Simulation summary

| Compound | Symmetry | System | Functional | Remark | Result |
|---|---|---|---|---|---|
| wurtzite AlN | P63mc | Ca on Al's site next to Sc on Al's site, charge -1, atom: Ca with 4 N at 2.20 to 2.24 Å, part of the defect | PBEsol ΔSCF on r²SCAN geometries | such values missed their lab check, which had only other elements | core-level Ca 2p binding-energy shift (relative to Ca on Al's site at charge -1) 0.02 eV |
| α-cristobalite SiO2(101) with 2.4 OSiMe3 and 2.4 OH per nm² | - | band of the Si-O stretch of O bonded to Hf and Si (mixed with the Hf-O stretch of O bonded to Hf and Si; one mode per cell) at the reacting site after the step O-H* + HfCl4 → O-HfCl3* + HCl, 1.6 nm² cell | PBEsol | not checked against measurements; one of several forms of this termination; the product may have lower forms; rough, from few k-points | infrared intensity (per cell, summed over both in-plane directions) 2.3 km/mol |